Task: estimate the r2SCAN+rVV10 result for an m-Hf0.5Zr0.5O2 (010) slab in vacuum (P21/c, 6 cation layers) (interleaved Hf and Zr planes, top and bottom surfaces each with 2 HCl adsorbed per 27 Å² cell) (remark: not checked against measurements; sensitive to the arrangement of H; the k-mesh can miss a band edge).
Answer: ionisation energy (mean of both faces) 7.89 eV, electron affinity (mean of both faces) 4.20 eV and theoretical band gap (counting any surface states) 3.7 eV